Simulation summary

1. Ba2NbN3 (C2/c), (010) face: DFT (r2SCAN) surface energy 0.53 J/m2
2. LiLaBi2 (P4/nmm), (112) face: r2SCAN+rVV10 surface energy 0.82 J/m2
3. YB (R-3m), (01-18) face: r2SCAN+D4 surface energy 1.27 J/m2
4. Mn3Pd7 (Cmmm), (001) face: DFT (r2SCAN) surface energy 1.74 J/m2
5. Pt3Ge (C2/m), (10-1) face: DFT (r2SCAN) surface energy 1.50 J/m2
6. TiPd2Cu (Pmmn), (121) face: DFT (r2SCAN) surface energy 1.93 J/m2
7. Ga2GeO5 (Cmcm), (100) face: DFT (r2SCAN) surface energy 1.02 J/m2
8. Ba3SnN (P4/mmm), (112) face: DFT (r2SCAN) surface energy 0.38 J/m2
9. Ti3RuO8 (Immm), (010) face: DFT (r2SCAN) surface energy 0.80 J/m2
10. seligmannite PbCuAsS3, (001) face: r2SCAN+rVV10 surface energy 0.48 J/m2
11. PtAg2 (P-3m1), (0001) face: DFT (r2SCAN) surface energy 1.09 J/m2
12. NaAg7Cr8Hf8S32 (Fmm2), (110) face: DFT (r2SCAN) surface energy 0.62 J/m2